First-principles data

ilmenite NiTiO<sub>3</sub>, temperature: 300, grain: 1; Boltzmann equation in r²SCAN+U (remark: without scattering by spins); mean lattice thermal conductivity at 300 K by the Boltzmann equation in r2SCAN+U 12.18 W/(m K); lattice thermal conductivity in its worst direction at 300 K by the Boltzmann equation in r2SCAN+U 11.99 W/(m K); ratio of the best direction's lattice thermal conductivity to the worst's at 300 K by the Boltzmann equation in r2SCAN+U 1.05; mean lattice thermal conductivity in grains of 1 nm at 300 K by the Boltzmann equation in r2SCAN+U 1.25 W/(m K)
Mg<sub>4</sub>VO<sub>5</sub> (R-3m, #166), temperature: 300; Boltzmann equation in r²SCAN+U (remark: without scattering by spins); mean lattice thermal conductivity at 300 K by the Boltzmann equation in r2SCAN+U 26.34 W/(m K); lattice thermal conductivity in its worst direction at 300 K by the Boltzmann equation in r2SCAN+U 17.80 W/(m K); ratio of the best direction's lattice thermal conductivity to the worst's at 300 K by the Boltzmann equation in r2SCAN+U 1.72
MnZrO<sub>3</sub> (R-3, #148), temperature: 300; Boltzmann equation in r²SCAN+U (remark: without scattering by spins); mean lattice thermal conductivity at 300 K by the Boltzmann equation in r2SCAN+U 6.44 W/(m K); lattice thermal conductivity in r2SCAN+U at 300 K in the worst direction 5.76 W/(m K); ratio of the lattice thermal conductivity in r2SCAN+U at 300 K in the best direction to that in the worst 1.18
MgV<sub>2</sub>O<sub>4</sub> (I4<sub>1</sub>/a, #88), temperature: 300; Boltzmann equation in r²SCAN+U (remark: without scattering by spins); mean lattice thermal conductivity at 300 K by the Boltzmann equation in r2SCAN+U 33.23 W/(m K); lattice thermal conductivity in its worst direction at 300 K by the Boltzmann equation in r2SCAN+U 33.20 W/(m K); ratio of the best direction's lattice thermal conductivity to the worst's at 300 K by the Boltzmann equation in r2SCAN+U 1.00